- bare (0001) face of ruthenium, tetrakis(dimethylamido)hafnium adsorbed on a full inhibitor layer of butanal (bound by butanal → C4H7O* + ½ H2; 3.8 per nm²), less one molecule per cell,, 1.57 nm² surface unit cell: r2SCAN+rVV10 shortest distance from the molecule's N to the surface's Ru 2.27 angstrom, minimum interatomic distance between Hf of the adsorbed molecule and O of the inhibitor layer 2.26 angstrom, height of the precursor Hf atom above the topmost heavy atom of the undisturbed layer -0.4 angstrom, adsorbate net charge from Bader analysis 0.20 e